DFT results

r2SCAN+rVV10 run on triclinic K2NiSe4Si [#1] finished: D_calc = 3.77 g/cm^3, decomposition energy ΔEd (compound minus competing phases) = 134 meV/atom, atomization energy per atom = 3.60 eV/atom
r²SCAN run on Mo3Ni3BP2 [P-62m] finished: D_calc = 8.57 g/cm^3, atomization energy per atom = 5.29 eV/atom, electronic DOS g(EF) = 0.73 per eV per atom